Crystal; Symmetry; System; Functional; Remark; Result
Rb2Na2SiO4; Pbca, no. 61; -; r²SCAN shifted to the HSE06 gap; -; "long-wavelength limit of the optical refractive index n∞ 1.58; optical permittivity ε_opt 2.49; RI at 589 nm 1.59; Δn (long-wavelength limit) 0.005; refractive-index anisotropy at 589 nm 0.006; Abbe's number 51"
Na2MnNp2S6; C2/m; -; DFT (r2SCAN); -; "average Bader volume per Na atom 9.6 Å^3; average Bader volume per Mn atom 12.4 Å^3; average Bader volume per Np atom 18.9 Å^3; average Bader volume per S atom 32.3 Å^3"
Au2Al2Se3S; C2; -; DFT (r2SCAN); -; electron effective mass m* 0.39 m₀
Ba2Mg4Zn3In; P-4m2; -; DFT (r2SCAN); -; density ρ 4.16 g/cm3
AuTeCl7; P-1; -; r²SCAN+rVV10; -; "formation energy relative to the convex hull 0.0 meV per atom; crystal binding energy relative to isolated atoms 2.39 eV per atom; density ρ 3.80 g/cm3; formation energy per atom including spin-orbit coupling -0.666 eV per atom"
Na2ZnSi2O6; Fdd2, no. 43; -; GW (G0W0@r²SCAN); -; theoretical Eg 7.48 eV
lanthanum tin selenide LaSn3Se6; P21/m, no. 11; Sn-119 Mossbauer data; r²SCAN+rVV10; -; site-averaged isomer shift δIS (CaSnO3 or SnO2 reference) 2.62 mm/s
Cu2Mn3Cr(PO4)6; P1, no. 1; -; r²SCAN+U; -; "number of electrons in occupied 3p states per P atom 1.0; VBM-referenced center of mass of the occupied P 3p partial DOS -6.06 eV; number of electrons in occupied 2p states per O atom 5.0; VBM-referenced center of mass of the occupied O 2p partial DOS -3.90 eV"
calcium hafnium niobium nitride Ca4HfNb3N8; R-3m, no. 166; -; DFT (r2SCAN); -; "EFG Vzz (Hf) 2.13 ×10²¹ V/m²; EFG asymmetry parameter η at the Hf site 0.00; absolute value of eQV_zz/h at the hafnium nucleus 173 MHz; maximum hafnium nuclear quadrupole resonance (NQR) frequency 37.1 MHz; EFG Vzz (Nb) 2.14 ×10²¹ V/m²; EFG asymmetry parameter η at the Nb site 0.59"
C22H28N2O4; P-1; -; r²SCAN+rVV10 shifted to the HSE06 gap; -; "long-wavelength limit of the optical refractive index n∞ 1.76; optical permittivity ε_opt 3.11; RI at 589 nm 1.82; Δn (long-wavelength limit) 0.404; refractive-index anisotropy at 589 nm 0.476; Abbe's number 16"
K2PmPuO6; Fm-3m; -; r²SCAN shifted to the HSE06 gap; 4f levels left out; "long-wavelength limit of the optical refractive index n∞ 2.11; optical permittivity ε_opt 4.46; RI at 589 nm 2.23; Abbe's number 11; direct optical absorption onset E_onset at 1 μm⁻¹ 3.30 eV; theoretical optical absorption onset relative to Eg 0.02 eV"
Al3O4F; Cc, no. 9; -; DFT (r2SCAN); -; electron effective mass m* 0.42 m₀
ScHfP2; I41/amd; -; DFT (r2SCAN); -; theoretical band gap with SOC 0.00 eV
NaNpPo2; R-3m; -; hybrid DFT (HSE06); -; theoretical minimum direct band gap 1.75 eV
UOs2Si2; I4/mmm; -; DFT (r2SCAN); -; "number of electrons in occupied 3p states per Si atom 2.7; EF-referenced center of mass of the occupied Si 3p partial DOS -4.14 eV"
sodium yttrium plutonium sulfide Na3Y2PuS6; C2/m, no. 12; -; DFT (r2SCAN); -; "effective electron mass in the b direction 5.9 m₀; me* at 18° from a 27 m₀"
calcite-type CrBO3; -; -; r²SCAN+U; -; "VBM offset between the two spin channels 1.11 eV; CBM offset between the two spin channels 0.66 eV"
MgCr2Pt9; P4/mmm; -; DFT (r2SCAN); -; "density of states at the Fermi level with spin-orbit coupling 0.98 per eV per atom; spin-orbit-corrected cohesive energy E_coh 5.00 eV per atom"
Mg-Pd-Cu compound Mg2PdCu; P4/mmm, no. 123; -; DFT (r2SCAN); -; ρλ along the worst axis 8.64 ×10⁻¹⁶ Ω m²
Rb3Ce2PaS6; C2/m; -; r²SCAN+rVV10; -; V/N 29.0 Å³/atom
Ba-Mg-Ag compound BaMgAg3; P63/mmc, no. 194; -; DFT (r2SCAN); -; ρλ along the worst axis 20.0 ×10⁻¹⁶ Ω m²
C15 YAl2; -; -; DFT (r2SCAN); -; "Y 4d projected DOS at the Fermi level (states/eV per Y atom) 0.99; Al 3p projected DOS at the Fermi level (states/eV per Al atom) 0.32"
Th-Pd compound Th3Pd4; R-3, no. 148; -; DFT (r2SCAN); -; "number of electrons in occupied 6d states per Th atom 2.7; EF-referenced center of mass of the occupied Th 6d partial DOS -2.57 eV; number of electrons in occupied 5f states per Th atom 0.5; EF-referenced center of mass of the occupied Th 5f partial DOS -2.39 eV; number of electrons in occupied 4d states per Pd atom 9.1; EF-referenced center of mass of the occupied Pd 4d partial DOS -3.78 eV"
rubidium titanium fluoride Rb2TiF6; P63mc, no. 186; -; DFT (r2SCAN); -; "number of electrons in occupied 4p states per Rb atom 6.0; VBM-referenced center of mass of the occupied Rb 4p partial DOS -6.27 eV; number of electrons in occupied 3d states per Ti atom 1.8; VBM-referenced center of mass of the occupied Ti 3d partial DOS -2.26 eV; number of electrons in occupied 2p states per F atom 5.6; VBM-referenced center of mass of the occupied F 2p partial DOS -1.10 eV"